Ga7BN8 (Pmm2), no spin
functional: DFT-HSE06
mass per unit volume: 5.98 g/cm3

MgAl4O7 (C2/c), carriers: electrons
functional: DFT-HSE06
effective mass m* of electrons along the axis of smallest mass from the HSE06 hybrid functional: 0.41 mₑ
m_e* (HSE06, heaviest direction): 0.42 mₑ
assured m*_DOS,e (HSE06): 0.41 mₑ
electron complexity factor (HSE06): 1
assured electron complexity factor (HSE06): 1
HSE06 minimum same-k energy spacing from the lowest conduction band to the next near the conduction band minimum (up to 5 eV): 3.23 eV